Relaxed structures from a DFT study of Fe on Al's site at the Sb core of the 30° Shockley partial in AlSb (F-43m)

They can include metastable forms and reference structures, such as a clean host or a free molecule. Learned potentials proposed many of the starting structures, and made any amorphous part.

The defect in the dipole's cell (Al287FeSb288, net moment 5 μB), relaxed in r2SCAN:
576
Lattice="23.3494 -21.4254 1.0394 22.1577 21.4254 -0.9375 0 0 17.4789" pbc="T T T"
Sb 13.611 10.25 -0.4
Al 16.154 11.132 -0.262
Al 31.295 11.152 -0.328
Sb 18.729 6.683 -0.211
Sb 26.311 6.67 -0.178
Al 21.259 7.563 -0.176
Al 28.827 7.556 -0.237
Sb 21.229 10.237 -0.19
Sb 28.791 10.229 -0.24
Al 23.754 11.122 -0.184
Sb 16.183 13.814 -0.234
Al 18.722 14.699 -0.155
Al 26.272 14.687 -0.177
Al 18.8 4.011 -0.14
Al 26.386 3.997 -0.118
Sb 23.754 13.798 -0.145
Sb 18.791 17.376 -0.063
Sb 26.299 17.362 -0.094
Al 24.001 0.434 0.039
Al 16.575 0.454 0.046
Al 21.33 18.283 -0.036
Sb 14.119 -0.491 0.135
Al 14.138 -3.175 0.297
Al 29.271 -3.117 0.253
Sb 31.912 -7.56 0.421
Sb 34.465 -3.908 0.416
Fe 11.668 -6.891 0.489
Al 34.444 -6.612 0.524
Sb 11.725 -4.296 0.511
Sb 9.157 -7.615 0.66
Al 6.645 -3.154 0.774
Al 37.026 -3.063 0.91
Sb 6.699 -0.46 0.934
Al 4.25 0.485 1.046
Sb 44.9 -0.462 1.166
Al 42.401 0.448 1.232
Sb 4.61 3.142 1.32
Sb 37.194 -0.403 1.366
Al 7.179 4.008 1.394
Sb 7.239 6.688 1.495
Al 37.578 4.083 1.615
Sb 37.618 6.745 1.653
Al 9.79 7.548 1.701
Sb 12.439 3.069 1.825
Sb 35.072 3.261 1.809
Al 32.586 7.623 1.804
Sb 32.566 10.284 1.831
Al 12.344 11.173 1.761
Sb 14.91 6.681 1.868
Sb 30.094 6.68 1.939
Sb 17.429 10.246 1.936
Sb 10.442 -0.686 1.995
Al 14.967 4.003 1.952
Al 30.159 4.003 2.004
Sb 22.525 6.671 2.017
Al 17.447 7.568 1.96
Al 25.047 7.555 2.008
Sb 25.011 10.228 1.997
Al 19.963 11.13 1.993
Al 27.529 11.112 1.954
Sb 19.977 13.807 2.032
Sb 27.511 13.782 1.993
Sb 32.741 -0.452 2.119
Sb 20.076 3.114 2.068
Sb 27.653 3.107 2.07
Al 22.599 3.998 2.081
Al 22.505 14.698 2.051
Sb 22.56 17.374 2.143
Al 25.083 18.281 2.118
Sb 25.303 -0.459 2.219
Al 20.239 0.446 2.243
Al 27.814 0.435 2.181
Sb 17.732 -0.45 2.292
Al 12.821 0.442 2.253
Sb 20.401 -18.296 2.395
Al 22.92 -17.39 2.358
Sb 22.991 -14.714 2.44
Al 22.989 -6.688 2.447
Sb 22.929 -4.015 2.374
Al 17.877 -3.122 2.401
Al 25.451 -3.129 2.38
Al 17.971 -13.803 2.504
Al 25.519 -13.824 2.451
Sb 17.976 -11.133 2.53
Sb 25.546 -11.146 2.481
Al 28.079 -10.26 2.529
Al 20.492 -10.248 2.482
Sb 20.469 -7.574 2.463
Sb 28.072 -7.582 2.499
Al 15.406 -6.705 2.54
Sb 15.375 -4.031 2.497
Sb 30.565 -4.01 2.48
Al 33.091 -3.075 2.532
Al 30.605 -6.687 2.581
Al 10.405 -3.305 2.613
Al 35.055 0.721 2.618
Sb 33.166 -11.18 2.689
Al 12.928 -10.268 2.665
Sb 12.89 -7.598 2.683
Sb 35.716 -7.554 2.741
Al 7.863 -6.763 2.844
Sb 7.886 -4.098 2.906
Al 38.265 -6.699 2.98
Al 8.168 0.449 3.003
Sb 38.325 -4.02 3.07
Al 40.887 -3.142 3.17
Sb 3.081 -0.462 3.238
Al 0.588 0.458 3.301
Sb 41.151 -0.472 3.398
Al 38.654 0.402 3.502
Sb 8.504 3.078 3.562
Sb 38.802 3.104 3.749
Al 11.079 3.91 3.943
Sb 11.075 6.615 3.916
Al 36.363 7.617 3.855
Al 33.868 4.181 4.004
Sb 33.827 6.82 3.995
Al 13.609 7.554 4.029
Sb 13.612 10.249 3.971
Al 31.307 11.139 4.037
Al 28.832 7.566 4.129
Sb 28.796 10.238 4.128
Al 16.151 11.138 4.11
Sb 16.173 13.822 4.141
Sb 16.256 3.113 4.178
Sb 31.426 3.108 4.176
Al 18.791 4.001 4.234
Al 26.387 3.997 4.248
Sb 18.723 6.676 4.16
Sb 26.318 6.671 4.189
Al 21.255 7.56 4.195
Sb 21.23 10.236 4.179
Al 23.755 11.125 4.186
Sb 23.763 13.802 4.224
Al 18.713 14.701 4.22
Al 26.284 14.696 4.195
Al 31.521 0.411 4.329
Sb 23.875 3.108 4.275
Sb 18.772 17.377 4.32
Sb 26.342 17.376 4.272
Al 21.308 18.282 4.341
Sb 21.536 -0.454 4.416
Sb 29.02 -0.46 4.411
Al 16.408 0.449 4.444
Al 24.041 0.438 4.395
Sb 24.165 -18.289 4.537
Al 21.66 -3.125 4.55
Al 19.145 -17.398 4.596
Al 26.702 -17.386 4.552
Sb 26.781 -14.71 4.64
Al 21.73 -13.822 4.633
Sb 24.257 -7.58 4.641
Al 19.204 -6.69 4.647
Sb 19.149 -4.018 4.583
Sb 26.73 -4.023 4.588
Al 29.256 -3.123 4.63
Sb 13.879 -0.471 4.563
Sb 19.213 -14.718 4.672
Al 29.32 -13.825 4.708
Sb 21.749 -11.144 4.664
Sb 29.36 -11.142 4.728
Al 16.716 -10.253 4.726
Al 24.274 -10.256 4.662
Sb 16.689 -7.584 4.711
Al 26.787 -6.697 4.67
Al 14.098 -3.141 4.673
Sb 14.208 -11.149 4.819
Al 31.9 -10.251 4.848
Sb 31.917 -7.556 4.79
Sb 34.484 -3.906 4.781
Al 11.624 -6.698 4.878
Al 34.451 -6.611 4.89
Sb 11.591 -4.002 4.893
Sb 9.127 -7.618 5.013
Al 6.71 -3.158 5.138
Sb 6.976 -0.475 5.243
Al 35.116 0.72 5.233
Al 37.067 -3.097 5.259
Al 4.447 0.454 5.376
Sb 44.821 -0.461 5.562
Al 42.322 0.451 5.639
Sb 37.431 -0.47 5.715
Sb 4.64 3.127 5.679
Al 7.197 4.001 5.743
Sb 7.249 6.684 5.851
Al 37.604 4.086 5.953
Sb 37.626 6.749 6.02
Sb 35.116 3.237 6.133
Al 9.796 7.549 6.064
Al 12.344 11.176 6.13
Sb 12.4 3.048 6.219
Sb 14.899 6.665 6.242
Al 32.579 7.629 6.208
Sb 32.563 10.287 6.215
Al 14.946 3.981 6.331
Al 30.148 4.007 6.342
Sb 30.087 6.683 6.308
Al 17.439 7.559 6.329
Sb 17.426 10.239 6.303
Al 27.529 11.108 6.324
Sb 20.082 3.115 6.435
Sb 27.644 3.107 6.44
Al 22.604 3.999 6.45
Sb 22.528 6.671 6.385
Al 25.05 7.554 6.374
Sb 25.011 10.227 6.366
Al 19.961 11.124 6.361
Sb 19.981 13.802 6.398
Sb 27.514 13.779 6.366
Al 22.508 14.697 6.417
Sb 32.961 -0.391 6.472
Sb 22.568 17.374 6.501
Al 25.092 18.286 6.473
Sb 17.761 -0.456 6.593
Sb 25.271 -0.463 6.611
Al 20.261 0.446 6.576
Al 27.77 0.435 6.582
Al 22.908 -17.389 6.732
Sb 20.384 -18.295 6.769
Sb 22.986 -14.712 6.811
Al 25.513 -13.815 6.823
Sb 20.464 -7.574 6.837
Al 22.986 -6.69 6.82
Sb 15.379 -4.038 6.839
Sb 22.924 -4.017 6.75
Sb 30.59 -3.988 6.844
Al 17.879 -3.127 6.756
Al 25.445 -3.132 6.754
Al 12.665 0.429 6.805
Al 17.977 -13.801 6.871
Sb 17.976 -11.13 6.904
Sb 25.547 -11.138 6.851
Al 28.081 -10.252 6.901
Al 20.493 -10.247 6.854
Sb 28.082 -7.572 6.868
Al 15.423 -6.711 6.9
Al 30.618 -6.671 6.948
Al 33.122 -3.041 6.889
Al 12.933 -10.292 7.009
Sb 12.922 -7.632 7.006
Sb 33.168 -11.18 7.057
Sb 35.712 -7.552 7.114
Al 7.866 -6.769 7.224
Al 10.373 -3.281 7.195
Sb 7.863 -4.108 7.314
Al 38.259 -6.694 7.362
Sb 38.306 -4.013 7.468
Sb 3.126 -0.454 7.531
Al 40.866 -3.131 7.554
Al 0.627 0.459 7.617
Al 8.003 0.485 7.559
Sb 10.37 -0.663 7.812
Sb 41.057 -0.454 7.821
Al 38.551 0.479 7.963
Sb 8.463 3.113 7.954
Sb 38.784 3.154 8.134
Al 36.361 7.617 8.226
Al 11.056 3.927 8.325
Al 33.867 4.058 8.348
Sb 11.066 6.627 8.289
Sb 13.612 10.251 8.34
Sb 33.852 6.729 8.354
Al 13.605 7.557 8.399
Al 31.293 11.138 8.411
Sb 16.277 3.114 8.544
Sb 31.391 3.134 8.534
Sb 18.73 6.685 8.528
Al 28.824 7.553 8.502
Sb 21.229 10.238 8.55
Sb 28.789 10.225 8.499
Al 16.154 11.133 8.477
Sb 16.183 13.814 8.506
Al 31.607 0.472 8.615
Sb 23.871 3.105 8.648
Al 18.801 4.013 8.6
Al 26.385 3.996 8.621
Sb 26.309 6.668 8.561
Al 21.26 7.564 8.564
Al 23.755 11.123 8.556
Sb 23.755 13.798 8.595
Al 18.723 14.7 8.585
Al 26.273 14.688 8.563
Sb 26.299 17.363 8.645
Sb 29.099 -0.451 8.745
Sb 18.792 17.376 8.677
Al 21.33 18.283 8.704
Sb 21.489 -0.453 8.798
Al 24.001 0.434 8.779
Al 16.573 0.457 8.786
Sb 24.175 -18.289 8.897
Al 26.712 -17.388 8.907
Al 21.646 -3.124 8.922
Sb 14.118 -0.488 8.875
Al 19.145 -17.391 8.975
Sb 19.211 -14.713 9.044
Sb 26.785 -14.712 9
Al 21.73 -13.82 9.005
Sb 21.753 -11.143 9.034
Al 24.277 -10.253 9.033
Sb 24.264 -7.577 9.009
Al 19.195 -6.688 9.021
Al 26.793 -6.691 9.038
Sb 19.133 -4.014 8.955
Sb 26.741 -4.015 8.955
Al 14.142 -3.17 9.038
Al 29.27 -3.117 8.992
Al 29.327 -13.835 9.071
Sb 29.36 -11.15 9.095
Al 16.706 -10.254 9.098
Sb 16.68 -7.581 9.087
Sb 14.19 -11.138 9.195
Al 31.899 -10.255 9.217
Sb 31.912 -7.56 9.161
Al 11.682 -6.868 9.239
Sb 11.712 -4.238 9.248
Sb 34.465 -3.907 9.155
Al 34.444 -6.612 9.263
Sb 9.134 -7.632 9.385
Al 6.644 -3.151 9.514
Al 37.026 -3.063 9.65
Sb 6.698 -0.458 9.673
Al 4.249 0.486 9.785
Sb 44.9 -0.461 9.906
Al 42.401 0.449 9.971
Sb 37.194 -0.402 10.106
Sb 4.609 3.143 10.059
Al 7.177 4.012 10.134
Sb 7.238 6.691 10.234
Al 37.578 4.084 10.356
Sb 37.618 6.747 10.396
Al 9.79 7.549 10.441
Sb 35.071 3.261 10.549
Al 32.586 7.619 10.544
Al 12.344 11.174 10.5
Sb 12.441 3.074 10.565
Sb 14.911 6.683 10.607
Sb 32.567 10.28 10.572
Sb 10.438 -0.672 10.738
Al 14.969 4.006 10.691
Al 30.159 4.002 10.744
Sb 30.094 6.678 10.678
Al 17.448 7.57 10.699
Al 25.048 7.556 10.747
Sb 17.43 10.247 10.675
Sb 25.013 10.229 10.736
Al 19.964 11.131 10.733
Al 27.531 11.113 10.693
Sb 27.522 13.784 10.729
Sb 20.076 3.115 10.807
Sb 27.653 3.107 10.809
Al 22.599 3.999 10.821
Sb 22.526 6.672 10.757
Sb 19.979 13.808 10.772
Al 22.507 14.698 10.791
Sb 32.741 -0.451 10.859
Al 27.814 0.435 10.92
Sb 22.561 17.375 10.883
Al 25.085 18.281 10.859
Sb 25.303 -0.459 10.958
Sb 17.731 -0.45 11.031
Al 12.822 0.448 10.992
Al 20.238 0.447 10.983
Sb 20.401 -18.296 11.134
Al 22.92 -17.39 11.097
Sb 22.929 -4.015 11.113
Al 17.878 -3.123 11.142
Al 25.451 -3.129 11.119
Sb 22.991 -14.714 11.179
Al 17.971 -13.804 11.244
Al 25.519 -13.823 11.19
Sb 25.546 -11.146 11.22
Al 20.493 -10.248 11.221
Sb 20.471 -7.575 11.202
Sb 28.072 -7.583 11.238
Al 22.991 -6.688 11.186
Sb 15.377 -4.032 11.237
Sb 30.565 -4.01 11.219
Sb 17.976 -11.134 11.27
Al 28.079 -10.261 11.269
Al 15.421 -6.707 11.285
Al 30.605 -6.687 11.32
Al 33.091 -3.075 11.272
Sb 33.166 -11.179 11.429
Al 12.935 -10.289 11.413
Sb 12.922 -7.628 11.447
Al 10.401 -3.286 11.362
Al 35.056 0.721 11.358
Sb 35.716 -7.554 11.48
Al 7.876 -6.759 11.587
Sb 7.887 -4.094 11.647
Al 38.265 -6.699 11.72
Al 8.164 0.456 11.742
Sb 38.325 -4.02 11.809
Al 40.887 -3.141 11.91
Sb 3.081 -0.461 11.978
Al 0.588 0.458 12.041
Sb 41.152 -0.472 12.138
Al 38.654 0.402 12.242
Sb 8.502 3.082 12.302
Sb 38.802 3.104 12.49
Al 36.364 7.617 12.603
Al 11.078 3.911 12.683
Al 33.868 4.181 12.745
Sb 11.075 6.615 12.656
Sb 33.827 6.821 12.737
Sb 13.612 10.25 12.711
Al 13.609 7.554 12.768
Al 16.151 11.138 12.849
Al 31.309 11.14 12.778
Sb 16.256 3.113 12.917
Sb 31.426 3.108 12.916
Sb 18.724 6.677 12.899
Sb 26.319 6.672 12.928
Al 21.255 7.561 12.935
Al 28.833 7.567 12.868
Sb 21.231 10.237 12.919
Sb 28.797 10.239 12.867
Al 23.757 11.125 12.925
Sb 16.173 13.822 12.88
Al 26.291 14.696 12.931
Sb 23.875 3.108 13.014
Al 18.792 4.002 12.974
Al 26.387 3.997 12.988
Sb 23.769 13.803 12.964
Al 18.714 14.701 12.959
Sb 26.345 17.376 13.012
Al 24.041 0.438 13.135
Al 31.521 0.412 13.069
Sb 18.772 17.377 13.059
Al 21.308 18.282 13.08
Sb 21.537 -0.453 13.155
Sb 29.02 -0.46 13.151
Al 16.408 0.449 13.183
Sb 24.165 -18.289 13.277
Al 19.145 -17.398 13.336
Al 26.702 -17.385 13.292
Sb 19.151 -4.018 13.323
Sb 26.73 -4.023 13.327
Al 21.662 -3.124 13.29
Sb 13.88 -0.471 13.301
Sb 19.213 -14.718 13.412
Sb 26.78 -14.709 13.379
Al 21.731 -13.822 13.373
Al 29.32 -13.825 13.449
Sb 21.75 -11.144 13.404
Al 24.274 -10.256 13.402
Sb 24.258 -7.58 13.381
Al 19.212 -6.69 13.389
Al 26.787 -6.697 13.409
Al 14.099 -3.142 13.412
Al 29.256 -3.122 13.37
Sb 29.359 -11.142 13.468
Al 16.719 -10.254 13.467
Sb 16.701 -7.585 13.451
Sb 31.916 -7.556 13.53
Sb 34.484 -3.906 13.52
Sb 14.211 -11.151 13.57
Al 31.9 -10.251 13.588
Al 11.634 -6.703 13.62
Al 34.451 -6.611 13.629
Sb 11.594 -4.005 13.633
Sb 9.134 -7.618 13.757
Al 6.714 -3.16 13.88
Al 37.067 -3.097 13.999
Sb 6.977 -0.476 13.982
Al 35.116 0.72 13.973
Al 4.447 0.453 14.117
Sb 44.821 -0.461 14.302
Al 42.323 0.451 14.379
Sb 4.64 3.126 14.418
Sb 37.431 -0.471 14.454
Al 7.197 4 14.484
Sb 7.249 6.683 14.592
Al 37.605 4.085 14.694
Sb 37.628 6.747 14.764
Al 9.796 7.549 14.803
Sb 35.116 3.237 14.873
Al 32.58 7.636 14.948
Al 12.344 11.176 14.87
Sb 12.399 3.045 14.958
Sb 14.898 6.663 14.982
Sb 30.089 6.686 15.048
Sb 17.426 10.238 15.042
Sb 32.567 10.295 14.957
Al 14.945 3.979 15.07
Al 30.149 4.01 15.081
Sb 22.529 6.672 15.125
Al 17.438 7.558 15.069
Al 25.05 7.555 15.113
Sb 25.012 10.227 15.105
Al 19.961 11.124 15.101
Al 27.53 11.108 15.064
Sb 19.981 13.801 15.137
Sb 27.518 13.778 15.106
Sb 32.961 -0.391 15.212
Sb 20.082 3.115 15.174
Sb 27.645 3.109 15.179
Al 22.604 3.999 15.189
Al 22.509 14.697 15.155
Sb 22.569 17.374 15.24
Al 25.092 18.285 15.212
Sb 17.762 -0.456 15.331
Al 20.261 0.446 15.315
Al 27.771 0.436 15.322
Sb 25.271 -0.462 15.35
Sb 20.384 -18.295 15.509
Al 22.908 -17.389 15.471
Sb 22.925 -4.017 15.49
Al 17.88 -3.127 15.496
Al 25.446 -3.131 15.493
Al 12.666 0.425 15.544
Sb 22.986 -14.712 15.551
Al 17.978 -13.8 15.611
Al 25.513 -13.815 15.562
Sb 17.977 -11.13 15.646
Sb 25.547 -11.138 15.59
Al 28.081 -10.252 15.641
Al 20.494 -10.247 15.595
Sb 20.468 -7.574 15.58
Sb 28.082 -7.572 15.608
Al 15.423 -6.714 15.634
Al 22.988 -6.69 15.561
Sb 15.38 -4.04 15.578
Sb 30.59 -3.988 15.583
Al 33.122 -3.04 15.629
Al 30.618 -6.671 15.688
Sb 33.167 -11.18 15.796
Al 12.933 -10.267 15.754
Sb 12.915 -7.6 15.773
Sb 35.711 -7.552 15.853
Al 10.384 -3.301 15.943
Al 7.875 -6.774 15.972
Al 38.259 -6.694 16.102
Sb 7.868 -4.113 16.057
Sb 38.306 -4.013 16.208
Al 40.866 -3.131 16.293
Sb 3.126 -0.455 16.27
Al 8.007 0.476 16.298
Al 0.627 0.459 16.356
Sb 10.374 -0.678 16.55
Sb 41.057 -0.455 16.561
Al 38.552 0.477 16.703
Sb 8.466 3.107 16.693
Sb 38.785 3.152 16.874
Sb 11.066 6.625 17.029
Al 36.361 7.624 16.966
Al 11.056 3.925 17.065
Al 33.867 4.06 17.087
Sb 33.852 6.732 17.093
Al 13.605 7.556 17.138
Sb 16.275 3.111 17.283
Sb 31.391 3.136 17.273
Al 31.607 0.473 17.355
Sb 23.872 3.106 17.387
Sb 21.489 -0.452 17.537
Sb 29.099 -0.45 17.485
Sb 24.175 -18.29 17.636
Al 26.712 -17.389 17.647
Al 19.145 -17.392 17.715
Sb 26.785 -14.712 17.739
Al 21.73 -13.82 17.745
Sb 19.132 -4.014 17.695
Sb 26.742 -4.015 17.694
Al 21.646 -3.123 17.661
Sb 19.212 -14.713 17.784
Al 29.327 -13.836 17.811
Sb 29.36 -11.15 17.835
Sb 21.754 -11.143 17.774
Al 16.706 -10.251 17.838
Al 24.278 -10.253 17.773
Sb 16.675 -7.579 17.827
Sb 24.265 -7.577 17.75
Al 19.192 -6.688 17.761
Al 26.794 -6.69 17.778
Sb 14.188 -11.13 17.934
Al 31.899 -10.255 17.956
